Computed values

| formula | space group | method | formation enthalpy [eV/atom] |
|---|---|---|---|
| Rh3AgSn2 | P-3m1 | r2SCAN meta-GGA | -0.3 |
| BaAl2Te4 | I422, #97 | r2SCAN+rVV10 | -1.0 |
| BiNb5O15 | P-1, #2 | r2SCAN meta-GGA | -2.5 |
| Li6TlLa3Te8 | P-3m1 | r2SCAN+rVV10 | -1.3 |
| ScAu3 | I4/mmm, #139 | r2SCAN meta-GGA | -0.6 |
| TlSrBiTeO6 | F-43m | r2SCAN+rVV10 | -1.6 |
| W5As | P4/nmm, #129 | r2SCAN meta-GGA | 0.1 |
| BaThP2 | R-3m | r2SCAN meta-GGA | -1.6 |
| Li2H3IO6 | P21/m | r2SCAN+rVV10 | -1.2 |
| Mg2CoNiIr2 | Ama2 | r2SCAN meta-GGA | -0.3 |
| ZrPtSi | Pnma, #62 | r2SCAN meta-GGA | -1.2 |
| ZnBeTe2 | Pna2_1, #33 | r2SCAN meta-GGA | -0.5 |
| Ta2CS | P-3m1 | r2SCAN meta-GGA | -0.9 |
| Ca6C9H9I2Br10 | P-3, #147 | r2SCAN meta-GGA | -1.2 |
| Ni5Ta4O15 | R-3, #148 | r2SCAN meta-GGA | -2.2 |
| Si5C5H2 | Cmc2_1, #36 | r2SCAN+rVV10 | -0.3 |